r2SCAN+rVV10 gives GaIrCaSr in R3m an E$_{exf}$ per unit area of 40.8 meV/Å², an E$_{exfoliation}$ of 160 meV per atom, a Fermi-level DOS of the isolated layer of 0.58 per eV per atom, a vacuum level shift ΔE$_{vac}$ across the layer of 0.26 eV and a layer thickness z$_{max}$ − z$_{min}$ from atomic coordinates of 3.76 Å. r2SCAN+rVV10 gives VNbCTe$_{2}$ in P3m1 an E$_{exf}$ per unit area of 26.4 meV/Å², an E$_{exfoliation}$ of 51 meV per atom, a Fermi-level DOS of the isolated layer of 0.24 per eV per atom, an energy overlap between the valence and conduction bands of a single layer of 0.32 eV and a vacuum level shift ΔE$_{vac}$ across the layer of 0.10 eV. r2SCAN+rVV10 gives GaSr$_{2}$O$_{3}$Br in P4/nmm an E$_{exf}$ per unit area of 19.0 meV/Å², an E$_{exfoliation}$ of 20 meV per atom, a single-layer ionization energy (IE) of 6.87 eV and an electron affinity (EA) of a single layer of 3.79 eV. r2SCAN+rVV10 predicts that C$_{4}$H$_{4}$CdCl$_{2}$N$_{6}$ in C2/c has an E$_{exf}$ per unit area of 26.8 meV/Å², an E$_{exfoliation}$ of 34 meV per atom, a single-layer ionization energy (IE) of 7.29 eV, an electron affinity (EA) of a single layer of 2.78 eV and a layer thickness z$_{max}$ − z$_{min}$ from atomic coordinates of 10.56 Å. r2SCAN+rVV10 predicts that ThSe$_{2}$Br$_{2}$ in C2/m has an E$_{exf}$ per unit area of 13.0 meV/Å², an E$_{exfoliation}$ of 63 meV per atom and a single-layer ionization energy (IE) of 6.21 eV. r2SCAN+rVV10 predicts that C$_{14}$H$_{12}$CoF$_{2}$O$_{6}$ in P2$_{1}$/c has an E$_{exf}$ per unit area of 12.9 meV/Å², an E$_{exfoliation}$ of 9 meV per atom, a single-layer ionization energy (IE) of 5.33 eV, an electron affinity (EA) of a single layer of 3.57 eV and a single-layer total magnetization of 3 μB per formula unit. r2SCAN+rVV10 predicts that HgI$_{2}$ in P4$_{2}$/nmc has an E$_{exf}$ per unit area of 13.5 meV/Å², an E$_{exfoliation}$ of 87 meV per atom, a single-layer ionization energy (IE) of 6.40 eV and an electron affinity (EA) of a single layer of 4.14 eV. r2SCAN+rVV10 gives ordered PdTe$_{1.6}$Se$_{0.4}$ in Cm an E$_{exf}$ per unit area of 38.4 meV/Å², an E$_{exfoliation}$ of 177 meV per atom and a vacuum level shift ΔE$_{vac}$ across the layer of 0.28 eV. r2SCAN+rVV10 predicts that PdTeBr$_{2}$ in P$\bar{1}$ has an E$_{exf}$ per unit area of 19.1 meV/Å², an E$_{exfoliation}$ of 66 meV per atom and a single-layer ionization energy (IE) of 6.59 eV. r2SCAN+rVV10 gives NiNbTe$_{2}$ in Pmna an E$_{exf}$ per unit area of 24.6 meV/Å², an E$_{exfoliation}$ of 77 meV per atom, a Fermi-level DOS of the isolated layer of 0.69 per eV per atom, a single-layer work function Φ of 4.57 eV and a layer thickness z$_{max}$ − z$_{min}$ from atomic coordinates of 4.65 Å. r2SCAN+rVV10 gives PdSr$_{3}$Ba in Cmmm an E$_{exf}$ per unit area of 59.9 meV/Å², an E$_{exfoliation}$ of 447 meV per atom, a Fermi-level DOS of the isolated layer of 0.42 per eV per atom, a single-layer work function Φ of 2.45 eV and a layer thickness z$_{max}$ − z$_{min}$ from atomic coordinates of 6.16 Å. r2SCAN+rVV10 gives SnInTe in R$\bar{3}$m an E$_{exf}$ per unit area of 14.9 meV/Å², an E$_{exfoliation}$ of 43 meV per atom, an exfoliation energy for a more favorable stacking order of 15.4 meV/Å² and a single-layer ionization energy (IE) of 4.88 eV. r2SCAN+rVV10 gives PtP2S6 in C2 an E$_{exf}$ per unit area of 17.3 meV/Å², an E$_{exfoliation}$ of 56 meV per atom and a single-layer ionization energy (IE) of 6.43 eV. r2SCAN+rVV10 gives Nb$_{3}$Br$_{8}$ in P$\bar{3}$m1 an E$_{exf}$ per unit area of 16.4 meV/Å², an E$_{exfoliation}$ of 65 meV per atom, an exfoliation energy for a more favorable stacking order of 16.6 meV/Å² and a vacuum level shift ΔE$_{vac}$ across the layer of 0.05 eV. r2SCAN+rVV10 predicts that BaCdSn2F8 in P2/m has an E$_{exf}$ per unit area of 25.7 meV/Å², an E$_{exfoliation}$ of 69 meV per atom and an interlayer binding energy without relaxation of the isolated layer of 40.4 meV/Å². r2SCAN+rVV10 gives VFe$_{2}$Se$_{3}$ in P2$_{1}$/m an E$_{exf}$ per unit area of 19.8 meV/Å², an E$_{exfoliation}$ of 65 meV per atom, a single-layer ionization energy (IE) of 5.12 eV and an electron affinity (EA) of a single layer of 4.83 eV.